First-principles data

r2SCAN meta-GGA run on titanium disilicide (Cmcm), migration of the S interstitial, S replacing and ejecting Si, highest-energy saddle for (010) in-plane diffusion, first shell 3 Si + 1 Ti, host Si atoms displaced from lattice sites finished: d_min(S-Si) = 2.06 angstrom, d_min(S-Ti) = 2.21 angstrom, off-center displacement of S from the vacancy at the nearest ideal Si site = 1.32 angstrom, jump length of S = 2.57 angstrom